First-principles data

3C-SiC (space group F4̄3m, no. 216), substitutional tin on the carbon site (SnC)
functional: r2SCAN meta-GGA
nearest-neighbor Sn-Si distance (charge state +1): 2.30 angstrom
magnitude of the Sn displacement from its lattice site for defect charge +1: 0.04 angstrom
nearest-neighbor Sn-Si distance (charge state 0): 2.28 angstrom
magnitude of the Sn displacement from its lattice site for defect charge 0: 0.01 angstrom